Simulation summary

We ran GFN1-xTB (tight binding) on SiGe2 (C222_1) and found that its bulk modulus is 59 GPa.

We ran PET-OMat-S (machine-learned potential) on TiNbN (P4/nmm) (on the lattice of ZrNbN) and found that its bulk modulus is 123 GPa.

We ran MACE-MPA-0 (machine-learned potential) on La2NiCuGe2 (P-6m2) and found that its bulk modulus is 66 GPa.

When Ga2PN (Pmc2_1) is calculated with hybrid DFT (HSE06), the bulk modulus is 127 GPa.

We ran hybrid DFT (HSE06) on IrCo (Pm-3m) (remark: not the ground state) and found that its bulk modulus is 257 GPa.

We ran SevenNet-0 (machine-learned potential) on TaRu7 (Fm-3m) and found that its bulk modulus is 271 GPa.

We ran MACE-MPA-0 (machine-learned potential) on MgTaRuCu (F-43m) and found that its bulk modulus is 161 GPa.

We ran MACE-MPA-0+D3(BJ) (machine-learned potential) on Sr2LuFeO6 (Fm-3m) and found that its bulk modulus is 128 GPa.